Formula & Space group & System & Method & Remark & Substitutional energy [eV] \\
\hline
Ga2AlAs3 & I-4m2 & Ge substituting for Ga, under -1.2% of biaxial strain in the (001) plane, 1 in 10 & DFT (LDA) & doubtful: it includes the strain energy of another functional's geometry & 1.44 \\
La4SnAsS2 & P2/m & Si substituting for As, 1 in 4 & PET-MAD-S 1.6 (machine-learned potential) & - & 2.36 \\
cubic CoCuAl & F$\bar{4}$3m, No. 216 & Pt dopant on a Cu site (Pt$_{Cu}$), 1 in 8 & MACE-MPA-0 (machine-learned potential) & - & -1.48 \\
monoclinic Pb$_{4}$SnSTe$_{4}$ & Cm, No. 8 & As dopant on a Te site (As$_{Te}$) (site 4 of 4), 1 in 12 & DFT (LDA) & - & 0.88 \\
triclinic HfSn$_{3}$S$_{4}$Se$_{4}$ & P1, No. 1 & Br dopant on a S site (Br$_{S}$) (site 1 of 3), 1 in 12 & r2SCAN+D3(BJ) & - & -0.46 \\
chalcopyrite CuInS$_{2}$ & I$\bar{4}$2d, No. 122 & Cr dopant on an In site (Cr$_{In}$), 1 in 8 & N12 & doubtful: it includes the strain energy of another functional's geometry & 1.00 \\
orthorhombic Ru$_{2}$PtAl$_{3}$ & Cmmm, No. 65 & Zn dopant on an Al site (Zn$_{Al}$) (14-fold site), 1 in 12 & GAM & doubtful: it includes the strain energy of another functional's geometry & 1.49 \\
orthorhombic NaLiY$_{2}$F$_{8}$ & Cmcm, No. 63 & O dopant on a F site (O$_{F}$) (next to 1 Na and 2 Y), 1 in 16 & MS0 & doubtful: it includes the strain energy of another functional's geometry & 3.56 \\
CdS & Cm & As substituting for S (site 4 of 6), 1 in 24 & DFT (r2SCAN) & - & 2.49 \\
trigonal Al$_{3}$PAsSb & P3m1, No. 156 & S dopant on an As site (S$_{As}$) (site 1 of 2), 1 in 8 & DFT (LDA) & doubtful: it includes the strain energy of another functional's geometry & -0.16 \\
tetragonal MgHf$_{2}$Zr & P4mm, No. 99 & Ca dopant on a Mg site (Ca$_{Mg}$), 1 in 9 & DFT (PBEsol) & - & 0.89 \\
trigonal Pt$_{2}$Cu & P3m1, No. 156 & Pd dopant on a Pt site (Pd$_{Pt}$) (site 1 of 4), 1 in 24 & hybrid DFT (HSE06) & - & 0.06 \\
tetragonal Ti$_{2}$Ag & I4/mmm, No. 139 & Li dopant on an Ag site (Li$_{Ag}$), 1 in 9 & hybrid DFT (HSE06) & - & 0.41 \\
tetragonal SrCuAs & I4$_{1}$md, No. 109 & Ag dopant on a Sr site (Ag$_{Sr}$), 1 in 10 & DFT (PBEsol) & - & 3.15 \\
ZrV$_{2}$Te$_{6}$ & - & Bi dopant on a Te site (Bi$_{Te}$) (next to 2 V and 1 Zr) in a sheet, 1 in 18 & r2SCAN+D3(BJ)-ATM & doubtful: it includes the strain energy of another functional's geometry & 1.18 \\
rhombohedral InSe & - & Fe dopant on a Se site (Fe$_{Se}$) (site 1 of 2), 1 in 14 & SevenNet-l3i5 (machine-learned potential) & doubtful: it includes the strain energy of another functional's geometry & 3.39 \\
Co2WSi3 & P-4m2 & Nb substituting for W, 1 in 4 & vdW-DF3-opt1 & - & -0.64 \\
orthorhombic Zr$_{3}$Ni$_{4}$Bi$_{2}$Sb$_{2}$ & Fmm2, No. 42 & Nb dopant on a Zr site (Nb$_{Zr}$) (site 2 of 2), 1 in 9 & vdW-DF-C09 & doubtful: it includes the strain energy of another functional's geometry & 1.65 \\
monoclinic Ni$_{6}$Sn$_{7}$Bi & Pm, No. 6 & Ga dopant on a Sn site (Ga$_{Sn}$) (site 5 of 7), 1 in 14 & PET-OMAD-S (machine-learned potential) & - & 0.05 \\
trigonal HfTiSe$_{2}$Te$_{2}$ & P3m1, No. 156 & P dopant on a Te site (P$_{Te}$) (site 2 of 4), 1 in 12 & rVV10 & - & 0.69 \\
NiAs-type TiSe & - & Ga dopant on a Ti site (Ga$_{Ti}$), 1 in 18 & DFT (r2SCAN) & - & 2.80 \\
cubic Y$_{2}$IrRh & Fm$\bar{3}$m, No. 225 & Pt dopant on an Ir site (Pt$_{Ir}$), 1 in 8 & r2SCAN+SOC & - & -0.77 \\
rhombohedral Te$_{2}$Se & R3m, No. 160 & P dopant on a Se site (P$_{Se}$), 1 in 16 & vdW-DF2 & doubtful: it includes the strain energy of another functional's geometry & 1.31 \\
ScAu2Al & Fm-3m & Pb substituting for Al, 1 in 8 & PET-OMAD-S (machine-learned potential) & - & 0.98 \\
tetragonal Mg$_{2}$SnSiAs$_{4}$ & I$\bar{4}$, No. 82 & Ca dopant on a Mg site (Ca$_{Mg}$) (site 2 of 2), 1 in 10 & DFT (r2SCAN) & - & -0.55 \\
H3GaNF3 & C2 & Zn substituting for Ga, 1 in 6 & DFT (PBEsol) & doubtful: it relaxed to a cell whose proportions differ from the given one's by over 8% & 3.61 \\
tetragonal MgRu$_{2}$Ge$_{2}$ & P4/mbm, No. 127 & Fe dopant on a Ru site (Fe$_{Ru}$), 1 in 12 & r2SCAN+rVV10 & - & 1.22 \\
CrPd9Au2 & P4/mmm & Ag substituting for Au, 1 in 4 & MACE-MPA-0 (machine-learned potential) & not the ground state & 0.14 \\
SrBiAs & C2/c & Eu substituting for Sr, 1 in 10 & DFT (PBEsol) & - & -0.19 \\
ZnTe & - & W dopant on a Zn site (W$_{Zn}$), 1 in 16 & SCAN+rVV10 & doubtful: it includes the strain energy of another functional's geometry & 4.86 \\
orthorhombic La$_{2}$Zn$_{3}$Ge & Pmm2, No. 25 & Hg dopant on a Zn site (Hg$_{Zn}$) (next to 2 Ge and 1 Zn), 1 in 12 & hybrid DFT (HSE06) & - & -0.04 \\
CdZn3Se2Te2 & Pmm2 & As substituting for Se (next to 4 Zn), 1 in 8 & r2SCAN+SOC & doubtful: it includes the strain energy of another functional's geometry & 1.83 \\